Calculated properties

At the r²SCAN+rVV10 level, a sheet of PtSn2V2Se10 (Cm) (1 layer) (remark: not the ground state) shows a mean distance to the nearest neighbour of 2.540 Å, a height between the outermost atoms of 3.382 Å, a lattice constant a of 3.571 Å and a lattice constant b of 32.52 Å.
At the HSE level, a (11-20) slab of sodium peroxide (P63/mmc) (3.7 Å slab) shows an ionization potential of 3.28 eV.
At the r²SCAN level, a (11-20) film of LaRhGe (about 8 Å thick (on the ordered crystal's own axes), with Pb for the outermost Ge) shows a density of states within about 0.2 eV of the Fermi level of 0.659 states/eV per atom.
At the r²SCAN level, FePt2Ga (I4/mmm) shows a longitudinal speed of sound in a polycrystal of 4.485 km/s, a transverse speed of sound in a polycrystal of 2.152 km/s and an elastic Debye temperature of 297.1 K.
According to GGA-PBEsol, F(O) (site 5 of 5) in Li4TeO5 (P-1) (1 out of 20) has a substitution energy of -0.23 eV.
At the GGA-PBEsol level, Be(Si) in ditantalum silicide (I4/mcm) (6.25% Be-doped) shows a density of states within about 0.4 eV of the Fermi level of 0.579 states/eV per atom.
According to r²SCAN+D3(BJ), neutral Te(In) (site 2 of 2) in BiIn2SbTe6 (Cm) (30-atom supercell) has a mean outward shift of the defect site's first shell of neighbours of 0.046 Å and a largest shift of a host atom of 0.129 Å.
According to SevenNet-l3i5 (machine-learned potential), Cs3RbPd2H8 (P-4) has a bulk modulus of 10 GPa.
According to r²SCAN+D3(BJ), the (100) surface of GaAl4P4As (Imm2) (5.8 Å film) has an electron affinity of 5.03 eV.
At the MS-B86bl level, a (100) slab of TiIrAl2 (I-4m2) (5.8 Å slab) (remark: doubtful: it includes the strain energy of another functional's geometry) shows a surface energy of 1.93 J/m2.
At the HSE level, a (11-20) slab of NiAs-type IrSb (10.0 Å slab) shows a theoretical band gap of 0.00 eV.
According to SOGGA, Ag substituting for Au in YNiAu (P21/c) (1 in 8) (remark: doubtful: it includes the strain energy of another functional's geometry) has a substitution energy of 0.76 eV.
At the SCAN level, the (110) surface of SrCaSn (F-43m) (10.9 Å film) shows an ionization potential of 3.31 eV.
At the MACE-MPA-0 (machine-learned potential) level, Ti2Mn3Te4 (Cm) shows a transverse speed of sound in a polycrystal of 1.874 km/s and an elastic Debye temperature of 222.3 K.
At the GGA-PBEsol level, Co4Ni2Al9 (R3) shows a volume of 13.4 Å³/atom.
At the GGA-PBEsol level, a nanosheet of BiSbSTe2 shows an ionization potential of 5.16 eV.
At the optB88-vdW level, Rh(Y) in M'-type yttrium tantalate (1 out of 4) (remark: doubtful: it includes the strain energy of another functional's geometry) shows a substitution energy of 9.29 eV.
According to r²SCAN, a neutral Zn vacancy (site 2 of 2) in Mg3Zn4O7 (Imm2) (28-atom cell) has a net spin moment of the cell of 2 μB and a largest spin moment on one atom of 0.413 μB.
At the HSE level, the (11-20) surface of NaHS (R3m) (11.1 Å film) shows an electron affinity of 1.90 eV.
According to LDA, P(S) (site 4 of 6) in ZrSn4S6Se4 (P3m1) (1 out of 18) (remark: doubtful: it includes the strain energy of another functional's geometry) has a substitution energy of 2.10 eV.
According to HSE, a (010) slab of MnIr5 (Cmmm) (22.7 Å slab) (remark: doubtful: it includes the strain energy of another functional's geometry) has a surface energy of 3.25 J/m2.
According to GAM, Au(Cd) in CdZnSi2P4 (I-4) (1 out of 5) has a substitution energy of 0.85 eV.
According to GGA-PBEsol, S substituting for P in PuP (Fm-3m) (1 in 16) has a lattice constant a of 5.570 Å, a mean distance from the doped site to its 6 nearest neighbours of 2.783 Å and a change in volume per atom of -0.136 %.
According to RS-DDH, a neutral Cl vacancy (4-fold site) in SrClBr (Pm) (24-atom cell) has a theoretical widest gap near the Fermi level of 4.225 eV, a theoretical gap between filled and empty levels of 2.096 eV, a net spin moment of the cell of 1 μB and a largest spin moment on one atom of 0.026 μB.